{"compound": "Sr2Au3Al6", "space_group": "P-62m", "system": "(10-10) facet, 6.9 Å film", "method": "hybrid DFT (HSE06)", "remark": "doubtful", "density of states N(E) averaged over approximately EF ± 0.2 eV [states/eV per atom]": 0.482}
{"compound": "vanadium dioxide(R)", "system": "(110) facet, 6.4 Å film", "method": "DFT-PBEsol", "density of states N(E) averaged over approximately EF ± 0.2 eV [states/eV per atom]": 0.390, "DOS spin polarization near EF [%]": 53.62, "maximum atom-resolved spin moment [μB]": 0.837}